Q: What does r²SCAN give for the yttrium tin germanide Y5Sn3Ge in P63/mcm, hexagonal?
A: The L* is 76, the a* is 0.00, the CIE 1976 b* coordinate is 4 and the CIELAB chroma C* is 4.

Task: estimate the r²SCAN result for intermetallic BaLaPt2 in P4/mmm, tetragonal.
Answer: L* 75, a* 2, CIE 1976 b* coordinate -1 and CIELAB chroma C* 3

Task: estimate the r²SCAN result for intermetallic Ca2YPt9 in R-3m, rhombohedral.
Answer: L* 83, a* -1, CIE 1976 b* coordinate 5 and CIELAB chroma C* 5

Task: estimate the r²SCAN result for the lithium yttrium sulfide LiY3S4 in Pm-3m, cubic.
Answer: L* 55, a* 30, CIE 1976 b* coordinate 53 and CIELAB chroma C* 61

Task: estimate the r²SCAN result for intermetallic MoPdPt6 in P4/mmm, tetragonal.
Answer: L* 88, a* 1, CIE 1976 b* coordinate 2 and CIELAB chroma C* 2

Task: estimate the r²SCAN result for Y4GeSe3 in Cmmm, orthorhombic.
Answer: L* 59, a* -3, CIE 1976 b* coordinate 1 and CIELAB chroma C* 3

Q: What does r²SCAN give for CsHg2 in Imma?
A: The L* is 53, the a* is 2, the CIE 1976 b* coordinate is -18 and the CIELAB chroma C* is 18.

Q: What does r²SCAN+rVV10 give for intermetallic Sr2CaPt in Cmcm, orthorhombic?
A: The L* is 81, the a* is -5, the CIE 1976 b* coordinate is 19 and the CIELAB chroma C* is 19.

Q: What does r²SCAN give for intermetallic Ta3V8Sn in P3m1, trigonal?
A: The L* is 81, the a* is 1, the CIE 1976 b* coordinate is 0.00 and the CIELAB chroma C* is 1.

Task: estimate the r²SCAN result for L12 TaRh3.
Answer: L* 83, a* 0.00, CIE 1976 b* coordinate 2 and CIELAB chroma C* 2

Task: estimate the r²SCAN result for intermetallic Li2AuGa in F-43m, cubic.
Answer: L* 95, a* -3, CIE 1976 b* coordinate 9 and CIELAB chroma C* 9

Q: What does r²SCAN give for V4Si2CN in P-3m1, trigonal?
A: The L* is 77, the a* is 0.00, the CIE 1976 b* coordinate is 6 and the CIELAB chroma C* is 6.

Q: What does r²SCAN give for the yttrium rhodium arsenide Y3Rh7As4 in C2/m, monoclinic?
A: The L* is 77, the a* is 1, the CIE 1976 b* coordinate is 5 and the CIELAB chroma C* is 5.

Q: What does r²SCAN give for MnCoPtZn in F-43m?
A: The L* is 78, the a* is 2, the CIE 1976 b* coordinate is -1 and the CIELAB chroma C* is 2.

Q: What does r²SCAN give for intermetallic YAg3 in I4/mmm, tetragonal?
A: The L* is 80, the a* is -3, the CIE 1976 b* coordinate is 11 and the CIELAB chroma C* is 11.

Task: estimate the r²SCAN result for the palladium thallium telluride Pd5TlTe in P4/mmm, tetragonal.
Answer: L* 83, a* 1, CIE 1976 b* coordinate 5 and CIELAB chroma C* 5